Crystal & Case & Method & Remark & Result \\
\hline
Sb$_2$Se$_2$Te & substitutional Si on the Sb site (Si$_\text{Sb}$) (next to 6 Se) in a sheet, biaxial strain ε$_∥$ = -1.6%, Si doping level 25% & DFT-LDA & - & height between the outermost atoms 6.759 Å; mean distance from the doped site to its 6 nearest neighbours 2.658 Å; change in area per atom 0.000 % \\
WTe$_2$ & substitutional In on the W site (In$_\text{W}$) in a sheet, In doping level: 25% & GGA-PBE & - & height between the outermost atoms 3.713 Å; mean distance from the doped site to its 6 nearest neighbours 2.955 Å; change in area per atom 8.830 % \\
HfSnS2Se2 & neutral Hf vacancy in a sheet, 36-atom cell & GGA-PBEsol & - & height between the outermost atoms 4.178 Å; mean outward shift of the defect site's first shell of neighbours -0.262 Å; largest shift of a host atom 0.727 Å \\
Cd$_2$SbPS$_6$ & neutral Sb-on-Cd antisite defect (Sb$_\text{Cd}$) in a sheet, 30-atom supercell & GGA-PBEsol & - & height between the outermost atoms 3.509 Å; mean outward shift of the defect site's first shell of neighbours 0.038 Å; largest shift of a host atom 0.106 Å \\
CuAl & thin (11-20)-oriented layer, thickness ≈ 10 Å, Ga substituted for the outermost Al & GGA-PBEsol & doubtful & height between the outermost atoms 8.357 Å \\
TaHf$_3$S$_3$Se$_5$ & substitutional Cl on the S site (Cl$_\text{S}$) (site 3 of 3) in a sheet, Cl doping level: 11.1% & DFT-LDA & doubtful: the cells may differ in a second way, such as a distortion that only some of them made, so their differences needn't come from the stated change & height between the outermost atoms 3.398 Å \\
CoCl$_2$ & substitutional Li on the Co site (Li$_\text{Co}$) in a sheet, Li doping level: 14.3% & GGA-PBEsol & - & height between the outermost atoms 2.814 Å; mean distance from the doped site to its 6 nearest neighbours 2.466 Å; change in area per atom -0.652 % \\
Ge$_2$SSe & neutral Ge monovacancy (V$_\text{Ge}$) (next to 2 S and 1 Se) in a sheet, 36-atom supercell & GGA-PBEsol & - & height between the outermost atoms 2.662 Å; mean outward shift of the defect site's first shell of neighbours 0.211 Å; largest shift of a host atom 0.298 Å \\
Mo$_3$SeS$_5$ & substitutional Br on the S site (Br$_\text{S}$) (site 1 of 3) in a sheet, Br doping level: 20% & GGA-PBEsol & - & height between the outermost atoms 3.441 Å; mean distance from the doped site to its 3 nearest neighbours 2.642 Å; change in area per atom 0.621 % \\
CrOCl & neutral O monovacancy (V$_\text{O}$) in a sheet, 24-atom supercell & DFT-LDA & - & height between the outermost atoms 5.007 Å; mean outward shift of the defect site's first shell of neighbours -0.013 Å; largest shift of a host atom 0.081 Å \\
B$_6$C$_3$SeS$_2$ & neutral B-on-C antisite defect (B$_\text{C}$) in a sheet, 36-atom supercell & GGA-PBEsol & - & height between the outermost atoms 2.934 Å; mean outward shift of the defect site's first shell of neighbours 0.041 Å; largest shift of a host atom 0.090 Å \\
GeSb$_2$Te$_4$ & neutral Te monovacancy (V$_\text{Te}$) (next to 3 Ge) in a sheet, 28-atom supercell & GGA-PBE & - & height between the outermost atoms 11.19 Å; mean outward shift of the defect site's first shell of neighbours 0.216 Å; largest shift of a host atom 0.291 Å \\
As$_2$Sb$_2$Se$_3$Te$_3$ & neutral As-on-Se antisite defect (As$_\text{Se}$) (next to 1 Sb) in a sheet, 30-atom supercell & GGA-PBE & - & height between the outermost atoms 4.092 Å; mean outward shift of the defect site's first shell of neighbours 0.007 Å; largest shift of a host atom 0.229 Å \\
Ti$_2$TaSe$_6$ & substitutional P on the Se site (P$_\text{Se}$) (next to 3 Ti) in a sheet, P doping level: 8.33% & r²SCAN & - & height between the outermost atoms 3.131 Å; mean distance from the doped site to its 3 nearest neighbours 2.390 Å; change in area per atom 0.302 % \\
Al$_2$SeS & neutral Al monovacancy (V$_\text{Al}$) (next to 1 Al and 3 Se) in a sheet, 36-atom supercell & GGA-PBEsol & - & height between the outermost atoms 5.029 Å; mean outward shift of the defect site's first shell of neighbours -0.715 Å; largest shift of a host atom 1.082 Å \\
NbWS4 & neutral Nb vacancy in a sheet, 36-atom cell & DFT-LDA & - & height between the outermost atoms 3.118 Å; mean outward shift of the defect site's first shell of neighbours -0.071 Å; largest shift of a host atom 0.130 Å \\
Ti2N2ClBr & neutral Ti vacancy (site 2 of 2) in a sheet, 24-atom cell & GGA-PBE & - & height between the outermost atoms 5.463 Å; mean outward shift of the defect site's first shell of neighbours 0.085 Å; largest shift of a host atom 0.213 Å \\
Ge$_5$SiAsP$_5$ & neutral P monovacancy (V$_\text{P}$) (site 2 of 5) in a sheet, 36-atom supercell & GGA-PBE & - & height between the outermost atoms 5.069 Å; mean outward shift of the defect site's first shell of neighbours -0.102 Å; largest shift of a host atom 0.422 Å \\
HfSeTe & As substituting for Te in a sheet, 25% As & GGA-PBEsol & - & height between the outermost atoms 3.444 Å; mean distance from the doped site to its 3 nearest neighbours 2.658 Å; change in area per atom -2.967 % \\
FeSe & substitutional As on the Se site (As$_\text{Se}$) in a sheet, As doping level: 5.56% & GGA-PBE & doubtful & height between the outermost atoms 2.824 Å; mean distance from the doped site to its 4 nearest neighbours 2.324 Å; change in area per atom -0.254 % \\
AuCu & (110) film, about 10 Å thick & GGA-PBE & doubtful & height between the outermost atoms 8.172 Å \\
Bi2Te2Se & neutral Bi-on-Se antisite in a sheet, 35-atom cell & GGA-PBE & - & height between the outermost atoms 7.378 Å; mean outward shift of the defect site's first shell of neighbours 0.092 Å; largest shift of a host atom 0.151 Å \\
Bi1 Ge1 Sb1 Te4 & V_{Te}⁰ defect (next to 3 Bi and 3 Ge) in a sheet, supercell of 28 atoms & GGA-PBE & - & height between the outermost atoms 10.96 Å; mean outward shift of the defect site's first shell of neighbours -0.072 Å; largest shift of a host atom 0.322 Å \\
BiSbSeTe$_2$ & neutral Se monovacancy (V$_\text{Se}$) in a sheet, 35-atom supercell & GGA-PBE & - & height between the outermost atoms 7.185 Å; mean outward shift of the defect site's first shell of neighbours -0.070 Å; largest shift of a host atom 0.174 Å \\
LiOH & neutral O vacancy in a sheet, 24-atom cell & GGA-PBE & - & height between the outermost atoms 3.629 Å; mean outward shift of the defect site's first shell of neighbours -1.063 Å; largest shift of a host atom 1.063 Å \\
Na$_2$HCl & thin (11-20)-oriented layer, ~7 Å thick ({110} of the parent cubic lattice), outermost Cl replaced by Br & GGA-PBEsol & - & height between the outermost atoms 6.611 Å; distance from a replaced site to the nearest atom of the rest of the film 2.922 Å \\
HfSTe & neutral S vacancy in a sheet, 36-atom cell & GGA-PBE & - & height between the outermost atoms 3.441 Å; mean outward shift of the defect site's first shell of neighbours 0.457 Å; largest shift of a host atom 0.457 Å \\
brucite-type H$_2$FeO$_2$ & ultrathin sheet, 1 monolayer & rev-vdW-DF2 & - & height between the outermost atoms 4.171 Å; lattice constant a 3.111 Å \\
PbSiCTe & neutral Te-on-Pb antisite defect (Te$_\text{Pb}$) in a sheet, 36-atom supercell & GGA-PBEsol & - & height between the outermost atoms 4.426 Å; mean outward shift of the defect site's first shell of neighbours -0.130 Å; largest shift of a host atom 0.223 Å \\
TaHfSe$_4$ & substitutional Cl on the Se site (Cl$_\text{Se}$) (next to 1 Hf and 2 Ta) in a sheet, biaxial strain ε$_∥$ = -3%, Cl doping level 4.17% & GGA-PBE & - & height between the outermost atoms 3.524 Å; mean distance from the doped site to its 3 nearest neighbours 2.678 Å; change in area per atom 0.000 % \\
Bi$_3$SbTe$_6$ & neutral Te monovacancy (V$_\text{Te}$) (site 5 of 6) in a sheet, 20-atom supercell & GGA-PBEsol & - & height between the outermost atoms 7.416 Å; mean outward shift of the defect site's first shell of neighbours -0.078 Å; largest shift of a host atom 0.200 Å \\
Sn$_3$SiS$_8$ & neutral Si-on-Sn antisite defect (Si$_\text{Sn}$) (site 1 of 2) in a sheet, 24-atom supercell & GGA-PBEsol & - & height between the outermost atoms 2.976 Å; mean outward shift of the defect site's first shell of neighbours -0.203 Å; largest shift of a host atom 0.217 Å \\